DFT results

[GAM] tetragonal CuPS₃ in P4₂/mnm, no. 136, at 3 GPa: hole conductivity effective mass (directional harmonic mean) = 1.530 m₀